Simulation summary

one Cl atom filling a single Si vacancy in the uppermost plane of the Ni/Si-terminated NiSi (111) facet, axes b < a < c by rev-vdW-DF2 (remark: metastable, as the impurity lies lower away from the site) → h_Cl above the clean-surface top atomic plane 0.41 angstrom, off-site displacement of Cl 0.57 angstrom, Cl–Ni nearest-neighbour distance 2.31 angstrom, Bader charge on Cl -0.50 e, maximum atomic displacement d_max in the host 0.18 angstrom
substitutional Cl impurity at a lattice site 2.2 Å beneath the (111) surface of Ir by rev-vdW-DF2 → h_Cl above the clean-surface top atomic plane -1.46 angstrom, off-site displacement of Cl 0.73 angstrom, Cl–Ir nearest-neighbour distance 2.32 angstrom, Bader charge on Cl -0.23 e, maximum atomic displacement d_max in the host 0.19 angstrom
substitutional Cl impurity at a lattice site 3.9 Å beneath the (100) surface of Pd by rev-vdW-DF2 → h_Cl above the clean-surface top atomic plane -3.74 angstrom, off-site displacement of Cl 0.35 angstrom, Cl–Pd nearest-neighbour distance 2.52 angstrom, Bader charge on Cl -0.32 e, maximum atomic displacement d_max in the host 0.09 angstrom
Cl in place of one W atom 4.4 Å below the W(110) surface by rev-vdW-DF2 → h_Cl above the clean-surface top atomic plane -4.80 angstrom, off-site displacement of Cl 0.51 angstrom, Cl–W nearest-neighbour distance 2.46 angstrom, Bader charge on Cl -0.74 e, maximum atomic displacement d_max in the host 0.08 angstrom
ferromagnetic Ni(100) with one Ni atom at a depth of 3.4 Å replaced by Cl by rev-vdW-DF2 → h_Cl above the clean-surface top atomic plane -3.74 angstrom, off-site displacement of Cl 0.29 angstrom, Cl–Ni nearest-neighbour distance 2.32 angstrom, Bader charge on Cl -0.49 e, change in the slab's magnetic moment -1.1 μB, maximum atomic displacement d_max in the host 0.12 angstrom
interstitial chlorine impurity just beneath the (0001) face of ruthenium, 1.7 Cl atoms/nm², most stable site 2.15 to 4.3 Å deep by rev-vdW-DF2 (remark: metastable, as a structure with a displaced host atom lies over 1 eV lower) → h_Cl above the clean-surface top atomic plane -3.24 angstrom, Cl–Ru nearest-neighbour distance 2.07 angstrom, Bader charge on Cl -0.44 e
Cl in place of one Co atom in the top plane of the Co/Si-terminated CoSi2(110) surface, Cl relaxes off the site by rev-vdW-DF2 → h_Cl above the clean-surface top atomic plane 1.68 angstrom, off-site displacement of Cl 2.37 angstrom, Cl–Si nearest-neighbour distance 2.13 angstrom, Bader charge on Cl -0.72 e, maximum atomic displacement d_max in the host 0.43 angstrom
Cl in place of one Si atom 2.5 Å below the Si-terminated tetragonal MoSi2(112) surface by rev-vdW-DF2 (remark: metastable, as a structure with a displaced host atom lies lower) → h_Cl above the clean-surface top atomic plane -2.43 angstrom, off-site displacement of Cl 0.06 angstrom, Cl–Mo nearest-neighbour distance 2.53 angstrom, Cl–Si nearest-neighbour distance 2.68 angstrom, Bader charge on Cl -0.66 e, maximum atomic displacement d_max in the host 0.42 angstrom
Si/Ti-terminated C54-TiSi2(131) with one Ti atom at 4.6 Å depth replaced by Cl, axes a < b < c, Cl relaxes off the site by rev-vdW-DF2 (remark: a host atom moved far off its site; metastable, as a structure with a displaced host atom lies lower) → h_Cl above the clean-surface top atomic plane -3.72 angstrom, off-site displacement of Cl 1.12 angstrom, Cl–Si nearest-neighbour distance 2.49 angstrom, Cl–Ti nearest-neighbour distance 2.49 angstrom, Bader charge on Cl -0.77 e, maximum atomic displacement d_max in the host 1.26 angstrom
Cl in place of one Rh atom 3.7 Å below the Rh(100) surface by rev-vdW-DF2 → h_Cl above the clean-surface top atomic plane -3.28 angstrom, off-site displacement of Cl 0.45 angstrom, Cl–Rh nearest-neighbour distance 2.46 angstrom, Bader charge on Cl -0.35 e, maximum atomic displacement d_max in the host 0.08 angstrom
Cl in place of one Mo atom 4.0 Å below the stepped Mo(321) surface by rev-vdW-DF2 → h_Cl above the clean-surface top atomic plane -3.82 angstrom, off-site displacement of Cl 0.43 angstrom, Cl–Mo nearest-neighbour distance 2.42 angstrom, Bader charge on Cl -0.74 e, maximum atomic displacement d_max in the host 0.09 angstrom
substitutional Cl at the Al site 2.1 Å below the Al/Ru-terminated RuAl(110) surface by rev-vdW-DF2 → h_Cl above the clean-surface top atomic plane -1.74 angstrom, off-site displacement of Cl 0.44 angstrom, Cl–Ru nearest-neighbour distance 2.30 angstrom, Cl–Al nearest-neighbour distance 2.78 angstrom, Bader charge on Cl -0.45 e, maximum atomic displacement d_max in the host 0.23 angstrom
substitutional Cl at a top-layer Si site of the Si-terminated tetragonal WSi2(112) surface, Cl relaxes off the site by rev-vdW-DF2 (remark: metastable, as the impurity lies lower away from the site) → h_Cl above the clean-surface top atomic plane 0.99 angstrom, off-site displacement of Cl 1.53 angstrom, Cl–W nearest-neighbour distance 2.41 angstrom, Bader charge on Cl -0.56 e, maximum atomic displacement d_max in the host 0.30 angstrom